We ran r2SCAN, initial state alone on Bi₂Cd₂LiRb [P3̄m1, No. 164] (element: Bi) and found that its mean initial-state estimate of the Bi 4f7/2 binding energy is 156.50 eV and its range of the initial-state estimates of Bi 4f7/2 over the sites is 0.00 eV.